{"compound": "monoclinic ScSeO₃Cl", "space_group": "P2₁/m", "method": "DFT (PBEsol)", "average electronic part of the relative permittivity": 3.777, "zero-frequency electronic refractive index (directional average)": 1.944}
{"compound": "tetragonal Al₃P₂N", "space_group": "P4̄m2", "method": "PET-MAD-S 1.6 (machine-learned potential)", "cell volume per atom [Å³/atom]": 16.4}
{"compound": "rhombohedral CdSnAsSb", "space_group": "R3m", "method": "optB88-vdW", "computed bandgap energy [eV]": 0.00}
{"compound": "orthorhombic Ti₂ZnGe₃", "space_group": "Amm2", "system": "+1% biaxial strain parallel to (100)", "method": "r2SCAN meta-GGA", "frequency of the lowest Γ-point optical mode (negative values denote imaginary frequencies) [1/cm]": 85.49}
{"compound": "cubic MgPtAs", "space_group": "F4̄3m", "method": "DFT (PBEsol)", "cell volume per atom [Å³/atom]": 18.4}
{"compound": "Cd2Zn6S5Se3", "space_group": "P3m1", "method": "DFT (PBEsol)", "bulk modulus K [GPa]": 67}
{"compound": "monoclinic MgAsPN₄", "space_group": "Cc", "method": "EV93", "electron effective mass [m0]": 0.49}
{"compound": "triclinic B₂Al₂NAs₂P", "space_group": "P1", "method": "HSE06 hybrid DFT", "mean bond length at the As site for 2-fold coordination [Å]": 2.134}
{"compound": "black P", "system": "[100], [001] shear strain component = +1.5%", "method": "r2SCAN+rVV10", "D(E) averaged from about 0.2 eV below to about 0.2 eV above EF [states/eV per atom]": 0.013, "total energy per atom referenced to zero strain [meV/atom]": 0.870, "shear stress [GPa]": 0.942}
{"compound": "orthorhombic Ti₆Mn₃Al₂Tl", "space_group": "Cmmm", "system": "fixed Ti₆Mn₃TlIn₂ cell", "method": "HISS+SOC", "D(E) averaged from about 0.4 eV below to about 0.4 eV above EF [states/eV per atom]": 0.327}
{"compound": "hexagonal W₂Ti₃C₅", "space_group": "P6̄m2", "method": "WC", "net spin moment [μB per atom]": 0.04}
{"compound": "YLaSi2", "space_group": "Pmc21", "method": "MACE-MPA-0 (machine-learned potential)", "bulk modulus K [GPa]": 71}
{"compound": "BaSrSc2S6", "space_group": "Cm", "method": "mTASK", "remark": "doubtful", "electron effective mass [m0]": 1.01}
{"compound": "D022 VPt₃", "system": "uniaxial [110] strain of -0.75%", "method": "r2SCAN+D3(BJ)", "computed bandgap energy [eV]": 0.00}
{"compound": "monoclinic Mg₂ZnC₃N₆", "space_group": "C2/m", "method": "DFT-LDA", "remark": "doubtful: it includes the strain energy of another functional's geometry", "mixing enthalpy with respect to R3̄m MgCN₂ and R3̄m ZnCN₂ [meV/atom]": 1.412}
{"compound": "trigonal In₃AsSb₂", "space_group": "P3m1", "method": "r2SCAN meta-GGA", "θD from the mean sound velocity [K]": 214.1}
{"compound": "hcp Ir", "space_group": "P63/mmc", "method": "r2SCAN meta-GGA", "unit-cell edge length a [Å]": 2.735, "unit-cell parameter c [Å]": 4.432, "mass per unit volume [g/cm3]": 22.24, "average distance from each atom to its closest neighbor [Å]": 2.721, "mean bond length at the Ir site for 12-fold coordination [Å]": 2.728, "experiment": "Ir (fcc, Fm-3m): density = 22.42 g/cm³ (293 K)"}
{"compound": "Hf₂AlC MAX phase", "space_group": "P6₃/mmc", "method": "r2SCAN meta-GGA", "remark": "without LO-TO splitting", "top zone-centre optical mode [1/cm]": 601}
{"compound": "rhombohedral TiNb₂GaC₃", "space_group": "R3m", "method": "optB86b-vdW", "computed bandgap energy [eV]": 0.00}
{"compound": "orthorhombic CsCuSe", "space_group": "Cmcm", "method": "DFT (PBEsol)", "ΔEf [eV/atom]": -0.69}
{"compound": "monoclinic Au₂SbSn", "space_group": "Pm", "method": "HLE17", "D(E) averaged from about 0.2 eV below to about 0.2 eV above EF [states/eV per atom]": 0.417, "avg. Fermi velocity vF [10⁵ m/s]": 10.01}
{"compound": "trigonal HfSnS₄", "space_group": "P3m1", "system": "+0.75% biaxial strain parallel to (0001)", "method": "evGW0@r2SCAN", "computed direct gap Eg,dir [eV]": 2.962}
{"compound": "Co2PtNi", "space_group": "I4/mmm", "system": "-3% biaxial strain in the (100) plane", "method": "PBEsol+DMFT", "largest long-lived d-shell local moment in the paramagnetic state [Bohr magnetons]": 1.254, "largest instantaneous d-shell moment m_inst [Bohr magnetons]": 1.774, "quasiparticle mass enhancement factor m*/mb": 2.962}
{"compound": "tetragonal SrCo₂Sn₂", "space_group": "I4/mmm", "method": "SevenNet-0 (machine-learned potential)", "remark": "doubtful: it relaxed to a cell whose proportions differ from the given one's by over 8%", "cell volume per atom [Å³/atom]": 21.4}
{"compound": "tetragonal ordered ScZr₀.₅Ti₀.₅Ag₄", "space_group": "I4/mmm", "method": "PET-OMat-S (machine-learned potential)", "modulus of rigidity (Hill average) [GPa]": 33.55, "Young's modulus E in the Hill approximation [GPa]": 90.15, "Γ-point frequency of the computational cell's topmost phonon branch [1/cm]": 224.0, "mixing enthalpy with respect to P4/mmm ScTiAg₄ and P4/mmm ScZrAg₄ [meV/atom]": 1.591, "isotropic Poisson ratio (VRH)": 0.344, "longitudinal sound speed in the polycrystalline material [km s⁻¹]": 4.164}
{"compound": "monoclinic In₂PbBr₂I₂", "space_group": "C2/m", "system": "+2.4% biaxial strain parallel to (100)", "method": "M05", "computed bandgap energy [eV]": 2.88}
{"compound": "orthorhombic GeSe", "space_group": "Cmcm", "system": "fixed GeTe cell", "method": "r2SCAN+rVV10", "frequency of the lowest Γ-point optical mode (negative values denote imaginary frequencies) [1/cm]": 28.72}
{"compound": "triclinic VN₂F₄", "space_group": "P1̄", "method": "PBEsol+DMFT", "largest long-lived d-shell local moment in the paramagnetic state [Bohr magnetons]": 1.954, "largest instantaneous d-shell moment m_inst [Bohr magnetons]": 2.162, "quasiparticle mass enhancement factor m*/mb": 1.010}
{"compound": "trigonal RbNaTeBr₆", "space_group": "P312", "method": "PBEsol+D4", "remark": "doubtful", "harmonic mean of the directional hole effective masses [m0]": 7.141}
{"compound": "tetragonal TiIr₂Zn", "space_group": "P4/mmm", "method": "WC", "computed bandgap energy [eV]": 0.00}
{"compound": "orthorhombic HfNb₂WP₄", "space_group": "Pmm2", "method": "PET-OMat-S (machine-learned potential)", "ΔEf [eV/atom]": -0.88}
{"compound": "orthorhombic W₂B₃", "space_group": "Imm2", "method": "HSE12s", "D(E) averaged from about 0.2 eV below to about 0.2 eV above EF [states/eV per atom]": 0.215}